First-principles data

β-Ga2O3 (C2/m), Be on Ga's site next to S on O's site / HSE06 hybrid DFT (remark: S_O(+4) may not be converged; the host may rearrange around S_O(+4)) / binding energy (energy released on pairing) for (Be$_{Ga}$-S$_{O}$)$^{3+}$ from Be$_{Ga}^{1-}$ + S$_{O}^{4+}$ 2.72 eV
CaAl$_2$O(BO$_3$)$_2$ (R-3c), silicon incorporated on the boron sublattice, at the chemical potential limit most favorable to the defect / r2SCAN with HSE06 band edges / energy of defect formation with the Fermi level at the gap centre 2.17 eV
Ag2Ta4O11 (R-3c), interstitial H / HSE06 hybrid DFT / E(1+/1−) - E$_{VBM}$ 3.42 eV / E$_{CBM}$ - E(1+/1−) 0.71 eV
Be$_2$Si$_2$AsP$_3$ (C2) / r2SCAN meta-GGA / E$_{form}$ -0.41 eV/atom
HfZrO$_4$ (Pc), tungsten–magnesium complex (W$_{Hf}$–Mg$_{Hf}$), compositionally ordered alloy / HSE06 hybrid DFT / binding energy (energy released on pairing) for Fermi energy at mid-gap 0.87 eV
GdV2Al20 (Fd-3m), (110) surface, ending in half a plane of VAl over 2 Al / r2SCAN meta-GGA / surface energy σ 1.30 J m⁻²
InSbS(010) slab (Cm), terminated by InSbS over InSbS / r2SCAN+rVV10 / outward displacement of the outermost In atoms relative to the slab centre -0.41 Å / outward displacement of the outermost S atoms relative to the slab centre -0.04 Å
SrGa$_{12}$O$_{19}$ (P6$_3$/mmc), neutral vacant oxygen site, Wyckoff site 6h, x = 0.82, y = 0.64, z = 0.25, oxygen-rich growth / r2SCAN meta-GGA / ΔE$_f$ 4.51 eV